Calculated properties

Ba2RhAg [P2_1/m]
functional: DFT-r2SCAN
states at the Fermi level per eV per atom of its element (Ba 5d): 0.16
states at the Fermi level per eV per atom of its element (Rh 4d): 0.18
states at the Fermi level per eV per atom of its element (Ag 4d): 0.013

C12H15NO5 [P2_1]
functional: r2SCAN+rVV10 shifted to the HSE06 gap
refractive index at long wavelengths: 1.72
electronic permittivity: 2.96
refractive index at 589 nm: 1.77
birefringence at long wavelengths: 0.314
birefringence at 589 nm: 0.391
Abbe number: 19